Simulation summary

Q: What does LAK give for interstitial O in a stack of amorphous HfO2 between TiN(111) electrodes with 5.2 more O per nm² (1.3 Å from the electrode's outer plane at interface 1, 8.6×10¹³ per cm²) (remark: one site in one model; the defect moves or rebonds away from this site)?
A: The number of Bader electrons that the electrode gains from the defect is -0.77 and the Bader charge of the O atom is -1.41 e.